Task: estimate the r2SCAN+U result for RbFe(SeO4)2 (P321).
Answer: main component Vzz of the EFG tensor at Se -7.23 ×10²¹ V/m² and Se-site field-gradient asymmetry parameter 0.00

Task: estimate the r2SCAN result for TaZr3Sc4N8 (No. 166).
Answer: product of resistivity and electron mean free path along the least favourable axis 14.8 ×10⁻¹⁶ Ω m²

Task: estimate the r2SCAN+U shifted to the HSE06 gap result for In2CeNaI6 (No. 146).
Answer: photon energy hν at the 1 per micron onset of direct absorption 3.53 eV, calculated absorption onset relative to the band gap 0.27 eV, photon energy hν at the 10 per micron onset of direct absorption 4.69 eV, direct-transition absorption coefficient α(589 nm) 0.00 per μm and limiting efficiency of a 0.5-micrometre-thick solar cell based on the direct absorption spectrum 0.8 %

Task: estimate the r2SCAN result for Mg2AsH (No. 11).
Answer: energy offset between the first and second valence bands 0.03 eV

Task: estimate the r2SCAN+rVV10 result for RhPd2Cs2S4 (No. 69).
Answer: net magnetic moment μ 0.11 μB per atom

Q: What does r2SCAN+rVV10 give for CuICl2 (No. 2)?
A: The maximum local spin magnetic moment μ_spin within a sphere is 0.56 μ_B.

Q: What does r2SCAN give for Zn4Ir3 (No. 176)?
A: The reflectivity at 450 nm is 55 %, the reflectivity at 550 nm is 60 %, the reflectivity at 633 nm is 61 % and the reflectivity at 650 nm is 61 %.

Q: What does r2SCAN give for Pd6Ca2P3 (No. 189)?
A: The enthalpy of formation is -0.86 eV/atom.

Q: What does r2SCAN give for CrCaOTe2 (No. 12)?
A: The Ca 3d partial density of states at the Fermi level per eV per Ca atom is 0.039, the Cr 3d partial density of states at the Fermi level per eV per Cr atom is 0.46, the O 2p partial density of states at the Fermi level per eV per O atom is 0.16, the Te 5s partial density of states at the Fermi level per eV per Te atom is 0.008 and the Te 5p partial density of states at the Fermi level per eV per Te atom is 0.48.

Q: What does r2SCAN give for Hf4TiRu5 (P4/mmm)?
A: The volume per atom is 16.4 Å^3/atom.

Q: What does r2SCAN give for Au3Hf (No. 59)?
A: The Hf 5d partial density of states at the Fermi level per eV per Hf atom is 0.94 and the Au 5d partial density of states at the Fermi level per eV per Au atom is 0.084.

Task: estimate the r2SCAN+rVV10 result for C18H30O2 (No. 2).
Answer: electron effective mass me* at 6° to [1−11] 2.0 m₀, effective mass of electrons (26° from the normal to the a–c plane) 2.9 m₀ and electron effective mass me* at 17° to [10−1] 5.6 m₀